First-principles data

[DFT-LDA] Au2PdIn (P4/mmm), -2% biaxial strain in the (001) plane: electronic density of states near the Fermi level (within about 0.2 eV) = 0.401 states/eV per atom, avg. Fermi velocity v_F = 7.442 10⁵ m/s, elastic strain energy = 2.915 meV per atom, mean in-plane normal stress in the tension-positive convention = -1.173 GPa
[r²SCAN] Sb2SeTe2, freestanding sheet, uniaxially strained by +1.5% along a shortest lattice vector, transverse dimensions unchanged (remark: doubtful): ionization potential (IP) = 5.14 eV
[GGA-PBE] Hf3Si3N8 (Pm, no. 6): crystal density = 6.382 g/cm3, nearest-neighbor distance averaged over all atoms = 1.828 Å, unit-cell edge length a = 8.171 Å, lattice parameter b = 3.170 Å, c-axis length = 8.228 Å, β (conventional cell) = 116.7 °
[r²SCAN] CdMnTe2 (P4/mmm, no. 123) (remark: not the ground state): net magnetization = 1.22 Bohr magnetons per atom
[GGA-PBE] Sn2Ge2SeTe3 (Cm, no. 8), ε_[001] = -0.8%, uniaxial: calculated band gap = 0.47 eV
[PET-OMat-S (machine-learned potential)] Ti3Hf2C2N3 (R3m, no. 160), under biaxial strain of +1.2% in the (0001) plane: elastic strain energy = 4.938 meV per atom, mean in-plane normal stress in the tension-positive convention = 6.048 GPa
[PW91] Hf2SSeTe2 (P3m1), P3m1 order with 30% unlike pairs (remark: doubtful: it includes the strain energy of another functional's geometry): energy relative to the P3m1 ordering with 20% unlike pairs = 5.909 meV per atom
[PBE+D3(BJ)] Se (P3_121, no. 152), +2% strain along [0001], no Poisson relaxation: nearest-neighbor distance averaged over all atoms = 2.450 Å, smallest first-neighbour distance of selenium = 2.450 Å, longest Se–neighbour distance in the first coordination sphere = 2.450 Å